compound	symmetry	method	6p-projected electron count per Tl site in the occupied bands	5s-projected electron count per Sb site in the occupied bands	occupied Sb 5s band centre relative to the VBM [eV]	5p-projected electron count per Sb site in the occupied bands	occupied Sb 5p band centre relative to the VBM [eV]
KZn2TlSb2	P-3m1	r2SCAN+rVV10	1.3	1.7	-9.10	4.3	-2.13